{"compound": "cesium rubidium arsenide CsRb2As", "space_group": "Fm-3m, No. 225", "method": "PBEsol+D3(BJ)", "remark": "without LO-TO splitting", "highest optical phonon frequency at Γ [cm-1]": 100}
{"compound": "NbCoGa2 intermetallic", "space_group": "P4/mmm, No. 123", "system": "-2% uniaxial strain along [100]", "method": "PBEsol", "remark": "without LO-TO splitting", "highest optical phonon frequency at Γ [cm-1]": 257}